Simulation summary

formula & case & method & remark & result \\
\hline
bare β-Si3N4(10-10) & surface N atom (bonded to 3 Si, and to Hf of the adsorbate; 0.2 Å above the adsorbate-free surface's top heavy atom) beside reacted Hf(NMe2)4 (split into C6H17HfN3 (on N and Si), H (on N) and C2H6N (on Si)), coverage 0.76 per nm² & HSE06 ΔSCF on r²SCAN+rVV10 geometries & its lab check passed, but had no case like this; other products may be lower & N 1s core ionization energy (relative to the vacuum level of the surface with no adsorbate, calibrated using one experimental peak) 404.69 eV; N 1s relative binding energy (substrate line set to zero) 1.11 eV \\
pristine Pt(111) & N atom (in C2H6N; bonded to 2 C, and to 2 Pt of the surface) of the adsorbed product of the step SiMe3* → SiMe2* + Me* (earlier: SiMe3(NMe2) dissociates at its bond to NMe2), surface coverage 0.94 nm⁻² & RPBE ΔSCF on r²SCAN+rVV10 geometries & its lab check passed, but had no case like this; the program warned about the relaxation's electronic state; the product may have lower forms & N 1s core-level binding energy relative to E$_{F}$ (calibrated against one experimental peak) 398.57 eV \\